L12 ThRh$_3$(111)/orthorhombic Ca$_2$Ge(100) / r2SCAN+rVV10 with HSE06 band edges (remark: this method failed a lab check: a barrier's change between two metals on one substrate) / electron barrier: 0.230 eV / hole barrier: 0.464 eV
orthorhombic ZrPtGe(001)/orthorhombic Ag$_3$AsS$_4$(010) / r2SCAN+rVV10 with HSE06 band edges (remark: this method failed a lab check: a barrier's change between two metals on one substrate) / electron barrier: 0.361 eV / hole barrier: 1.23 eV
amorphous La0.6Hf0.4O1.7 on GaN / r2SCAN with hybrid band edges (remark: a learned potential made the glass; this method failed a lab check: barrier for electrons) / electron barrier: 1.77 eV
cubic MgAu(100)/rhombohedral IrF$_3$(01-12), lattice match 2 / r2SCAN+rVV10 with HSE06 band edges (remark: this method failed a lab check: a barrier's change between two metals on one substrate) / electron barrier: 2.07 eV / hole barrier: 1.16 eV
B1 TbTe(100)/hexagonal SrAgP(10-14) / r2SCAN+rVV10 with HSE06 band edges (remark: this method failed a lab check: a barrier's change between two metals on one substrate; 4f levels left out) / electron barrier: 0.779 eV / hole barrier: 0.164 eV
hexagonal TaS$_2$(0001)/rhombohedral NaTlO$_2$(10-14) / r2SCAN+rVV10 with HSE06 band edges (remark: this method failed a lab check: a barrier's change between two metals on one substrate) / electron barrier: 1.14 eV / hole barrier: 0.692 eV
Ge(110)–Mn$_3$Si interface / r2SCAN with HSE06 band edges / electron barrier: 0.431 eV / hole barrier: 0.222 eV
Pt on Si(001) / r2SCAN with HSE06 band edges / electron barrier: 0.658 eV / hole barrier: 0.461 eV [experiment: Pt on Si: Schottky barrier for electrons = 0.9 eV (298 K, n-type, before silicide formation), Schottky barrier for holes = 0.25 eV (p-type; thin platinum silicide layer forms at interface)]